## (110)-oriented TiNbRu₂ surface in Fm-3m, t_film = 4.4 Å
DFT (PBEsol) results
density of states N(E) averaged over approximately E_F ± 0.2 eV: 0.858 states/eV per atom

## rock-salt YAs in Fm-3m, (001) surface, 14.6 Å film
DFT (PBE) results
density of states N(E) averaged over approximately E_F ± 0.2 eV: 0.094 states/eV per atom